First-principles data

compound; space group; theory; result
CaMg2Rh; Cmcm; r²SCAN; "mean Ca Bader volume 15.7 Å3; mean Mg Bader volume 12.4 Å3; mean Rh Bader volume 48.2 Å3"
Mo4O11; P1, No. 1; r2SCAN+U; "mean Mo Bader volume 9.9 Å3; mean O Bader volume 15.9 Å3"
VO2; P21/c, No. 14; r2SCAN+U; "mean V Bader volume 6.9 Å3; mean O Bader volume 12.0 Å3"
Ga2CoZr6; P-62m, No. 189; r²SCAN; "mean Zr Bader volume 18.1 Å3; mean Co Bader volume 21.0 Å3; mean Ga Bader volume 24.6 Å3"
Al2Ra2O5; Ima2, No. 46; r²SCAN; "mean Ra Bader volume 24.6 Å3; mean Al Bader volume 3.9 Å3; mean O Bader volume 14.9 Å3"
PdRh6V; P4/mmm, No. 123; r²SCAN; "mean V Bader volume 8.9 Å3; mean Rh Bader volume 14.5 Å3; mean Pd Bader volume 14.1 Å3"
NaEu(C2O4)(SO3)·3H2O; P-1; r2SCAN+rVV10; "mean Na Bader volume 8.4 Å3; mean Eu Bader volume 14.5 Å3; mean H Bader volume 2.0 Å3; mean C Bader volume 4.9 Å3; mean S Bader volume 13.1 Å3; mean O Bader volume 16.1 Å3"
CoNiRh; Imm2; r²SCAN; "mean Co Bader volume 10.5 Å3; mean Ni Bader volume 10.8 Å3; mean Rh Bader volume 14.6 Å3"
Zn3Ti3C; Fd-3m, No. 227; r²SCAN; "mean Ti Bader volume 10.7 Å3; mean Zn Bader volume 16.3 Å3; mean C Bader volume 14.1 Å3"
InAu4Ag3; I4/mmm, No. 139; r²SCAN; "mean Ag Bader volume 16.1 Å3; mean Au Bader volume 19.7 Å3; mean In Bader volume 15.9 Å3"
PdSbAs; P213, No. 198; r²SCAN; "mean Pd Bader volume 18.5 Å3; mean Sb Bader volume 22.8 Å3; mean As Bader volume 20.7 Å3"
Nb2Hf2C3; C2/m, No. 12; r²SCAN; "mean Hf Bader volume 12.6 Å3; mean Nb Bader volume 15.2 Å3; mean C Bader volume 12.8 Å3"
PbUO8Se2; Pmc21, No. 26; r²SCAN; "mean Pb Bader volume 23.6 Å3; mean U Bader volume 14.5 Å3; mean Se Bader volume 17.2 Å3; mean O Bader volume 16.2 Å3"
LaYBi; I4/mmm; r2SCAN+rVV10; "mean La Bader volume 28.1 Å3; mean Y Bader volume 19.8 Å3; mean Bi Bader volume 43.6 Å3"
TaKOBr4; C2, No. 5; r2SCAN+rVV10; "mean K Bader volume 20.3 Å3; mean Ta Bader volume 11.1 Å3; mean O Bader volume 14.7 Å3; mean Br Bader volume 35.3 Å3"
Be6SrON4; C2/c, No. 15; r²SCAN; "mean Sr Bader volume 16.3 Å3; mean Be Bader volume 1.4 Å3; mean O Bader volume 14.1 Å3; mean N Bader volume 15.2 Å3"
Ni2IrS4; Imma; r²SCAN; "mean Ni Bader volume 11.2 Å3; mean Ir Bader volume 14.9 Å3; mean S Bader volume 18.3 Å3"
AgMnTe4; C2/m; r2SCAN+rVV10; "mean Ag Bader volume 20.5 Å3; mean Mn Bader volume 12.9 Å3; mean Te Bader volume 32.6 Å3"
Al4Ru5Si; P4/mmm, No. 123; r²SCAN; "mean Ru Bader volume 20.2 Å3; mean Al Bader volume 4.9 Å3; mean Si Bader volume 9.7 Å3"
AlPt6Ni; Fmmm, No. 69; r²SCAN; "mean Ni Bader volume 10.4 Å3; mean Pt Bader volume 16.9 Å3; mean Al Bader volume 5.0 Å3"
Ca2IrAl; R3m; r2SCAN+rVV10; "mean Ca Bader volume 24.6 Å3; mean Ir Bader volume 51.5 Å3; mean Al Bader volume 12.6 Å3"
Al12Fe; Im-3, No. 204; r²SCAN; "mean Fe Bader volume 22.9 Å3; mean Al Bader volume 15.2 Å3"
Ag3Sc; Pmmn, No. 59; r²SCAN; "mean Sc Bader volume 11.3 Å3; mean Ag Bader volume 20.3 Å3"
Ba3Pt2Ag4; C2/m; r²SCAN; "mean Ba Bader volume 27.0 Å3; mean Pt Bader volume 31.8 Å3; mean Ag Bader volume 26.5 Å3"